DFT (r2SCAN) predicts that H_i-H_i in 2H-MoS2 [P63/mmc, No. 194] (2H polytype, at the measured lattice, charge 0, Ci symmetry, local vibrational mode: the highest of 4, mainly a stretch of H-H) has a deuterium isotope shift of the vibrational frequency in the harmonic approximation (both defect H atoms replaced by D) of -1200.2 cm-1 and a harmonic H/D frequency ratio with both H atoms of the defect replaced by D of 1.414.

DFT (r2SCAN) gives H_i-P_N in Ga1 N1 (charge +1, Cs symmetry, local vibrational mode: the 6th highest of 6 found about its light atoms, mostly of atoms other than the defect's H, in a phonon gap) (remark: its lab check passed, but had no case like this; the structure may be metastable in r2SCAN) a harmonic frequency shift on replacing the defect's hydrogen with deuterium of -5.3 cm-1 and a harmonic frequency ratio r = ω(H)/ω(D) for deuterium substitution of the defect's hydrogen of 1.013.

DFT (r2SCAN) predicts that H_i-V_In in bixbyite In2O3 (charge -2, C1 symmetry, local vibrational mode: the 3rd highest of 3, a bend or wag of H across its bond to O) has a harmonic isotopic shift on replacing ¹⁶O with ¹⁸O at a site 0.99 Å from the defect's H of -4.6 cm-1.

DFT (r2SCAN) predicts that B_Si-Au_Si in Si (charge 0, Cs but nearly C3v symmetry, local vibrational mode: the highest of 2) (remark: the ground state's spin is unsure; a nearby empty level may soften the modes too much; another spin is lower in r2SCAN) has an isotopic shift Δν in the harmonic approximation (¹⁰B relative to ¹¹B at the B atom of the defect) of 24.7 cm-1.

DFT (r2SCAN) gives V_O-B_Mg in Mg1 O1 (charge +3, Cs symmetry, local vibrational mode: the 4th highest of 4) (remark: its lab check passed, but had no case like this) an isotopic shift Δν in the harmonic approximation (¹⁰B relative to ¹¹B at the B atom of the defect) of 22.2 cm-1.

DFT (r2SCAN) predicts that Sn_Si-F_O in alpha-quartz SiO2 [P3221, No. 154] (charge +1, C1 symmetry, local vibrational mode: the only one, mainly a stretch of Si-F, in a phonon gap) (remark: its lab check passed, but had no case like this; may lie within the host's longitudinal optical band) has a ²⁸Si→³⁰Si isotope shift of the harmonic frequency for one Si atom 1.59 Å from the defect's F of -13.7 cm-1.

DFT (r2SCAN) predicts that C_O-C_O in ordered Hf0.5Zr0.5O2 [Pc, No. 7] (polar orthorhombic phase, Hf and Zr in alternate (001) planes, charge +2, at a 3-fold site of O, C1 symmetry, local vibrational mode: the only one, mainly a stretch of C-C) (remark: its lab check passed, but had no case like this) has a ¹²C→¹³C isotope shift of the harmonic frequency with both defect C atoms substituted of -74.6 cm-1.

DFT (r2SCAN) predicts that C_O-Ba_Hf in monoclinic HfO2 [P21/c, No. 14] (charge +2, at a 3-fold site of O, C1 symmetry, local vibrational mode: the 2nd highest of 3, mainly a stretch of O-C) (remark: its lab check passed, but had no case like this; the structure may be metastable in r2SCAN) has a change in harmonic wavenumber when the defect's carbon-12 atom is replaced by carbon-13 of -30.8 cm-1 and a harmonic isotopic shift on replacing ¹⁶O with ¹⁸O at a site 1.33 Å from the defect's C of -18.4 cm-1.

DFT (r2SCAN) gives H_i-Ca_Al in alpha-Al2O3 [R-3c, No. 167] (charge +1, C1 symmetry, local vibrational mode: the 3rd highest of 3, a bend or wag of H across its bond to O) a harmonic isotopic shift on replacing ¹⁶O with ¹⁸O at a site 0.99 Å from the defect's H of -4.5 cm-1.

DFT (r2SCAN) predicts that Si_i in 4H-SiC [P63mc, No. 186] (4H polytype, charge 0, Cs symmetry, local vibrational mode: the highest of 4 found about its light atoms, mainly a stretch of C-Si) (remark: further local modes may be missing) has a ²⁸Si→³⁰Si isotope shift of the harmonic frequency for the defect's Si atom of -4.5 cm-1.

DFT (r2SCAN) predicts that interstitial H in 2H-WS2 [P63/mmc] (2H polytype, at the measured lattice, charge +1, D3h symmetry, local vibrational mode: the 2nd highest of 3) has a harmonic frequency shift on replacing the defect's hydrogen with deuterium of -201.9 cm-1 and a harmonic frequency ratio r = ω(H)/ω(D) for deuterium substitution of the defect's hydrogen of 1.372.

DFT (r2SCAN) predicts that Si on Ga's site next to Si on Ga's site in InGaZnO4 [P2/m] (Ga and Zn ordered in rows, charge +2, Ci but nearly C2h symmetry, local vibrational mode: the 5th highest of 8) (remark: its lab check passed, but had no case like this) has a Δω_harm (²⁸Si → ³⁰Si, both defect Si atoms) of -9.0 cm-1.

DFT (r2SCAN) gives H_i-B_Be in alpha-BeO (charge -2, C1 symmetry, local vibrational mode: the 2nd highest of 3, a bend or wag of H across its bond to B) a harmonic isotopic shift on replacing ¹⁶O with ¹⁸O at a site 1.57 Å from the defect's B of -2.6 cm-1.

DFT (r2SCAN) gives H_i-H_i in 2H-WSe2 [P63/mmc, No. 194] (2H polytype, at the measured lattice, charge 0, Ci but nearly C2h symmetry, local vibrational mode: the 3rd highest of 5, mainly a rattling of the whole H2 molecule) a deuterium isotope shift of the vibrational frequency in the harmonic approximation (both defect H atoms replaced by D) of -178.5 cm-1 and a harmonic H/D frequency ratio with both H atoms of the defect replaced by D of 1.391.

DFT (r2SCAN) gives interstitial H next to interstitial O in β-Ga2O3 [C2/m] (charge -1, C1 but nearly Cs symmetry, local vibrational mode: the 4th highest of 5) (remark: its lab check passed, but had no case like this) a harmonic ¹⁶O → ¹⁸O isotope shift for the defect O atom of -7.1 cm-1.

DFT (r2SCAN) predicts that H_i-H_i in rutile TiO2 (charge +2, C1 symmetry, local vibrational mode: the highest of 4, mainly a stretch of O-H) (remark: the perfect host has unstable modes in r2SCAN) has a deuterium isotope shift of the vibrational frequency in the harmonic approximation (both defect H atoms replaced by D) of -957.0 cm-1, a harmonic H/D frequency ratio with both H atoms of the defect replaced by D of 1.375 and a harmonic isotopic shift on replacing ¹⁶O with ¹⁸O at a site 0.98 Å from the defect's H of -11.2 cm-1.